Simulation summary

* BaPdGa$_{6}$ (space group P4/mmm): rev-vdW-DF2 density of states N(E) averaged over approximately E$_{F}$ ± 0.4 eV 0.327 states/eV per atom